At the r2SCAN on r2SCAN+rVV10 geometries level, an unsupported (100) nanosheet comprising 8 cationic layers of t-ZrO₂ (P42/nmc) (indexed on a 3.6 × 3.6 × 5.2 Å cell, with 1 H2O taken up on each face per 37 Å² cell) (remark: not checked against measurements; it may have no barrier to the lower form; only metastable) shows an E_rel w.r.t. monoclinic P21/c bulk and H₂O(g) at 0 K of 299.7 meV per cation.

According to HSE06 on r2SCAN+rVV10 geometries, a free-standing (010) film of 6 cation layers cut from polar orthorhombic (Pca21) HfO2 (polar axis c, with 4 H2O taken up on each face per 26 Å² cell) (remark: not checked against measurements) has an E_rel w.r.t. monoclinic P21/c bulk and H₂O(g) at 0 K of -113.0 meV per cation and an E_rel of the parent crystal (reference: bulk monoclinic P21/c) of 72.4 meV per cation.